Calculated properties

compound	method	N_active at the surface [10¹⁹ cm⁻³]
30 nm of Ge with 2×10¹⁹ cm⁻³ P on 1×10¹⁷ cm⁻³ Ga, after 4000 s at 550 °C	r²SCAN solubilities by mass action, with pair-diffusion equations	1.58
29 nm of Si with 3×10¹⁹ cm⁻³ P on 2×10¹⁷ cm⁻³ B, after 0.014 s at 1250 °C with 2 times the interstitials	r²SCAN solubility by mass action in a pair-diffusion simulation	2.97